First-principles data

We ran DFT-PBE on Ta2V2Ni2C (space group I-4m2) and found that its length of lattice vector a is 8.025 Å and its unit cell dimension c is 11.21 Å.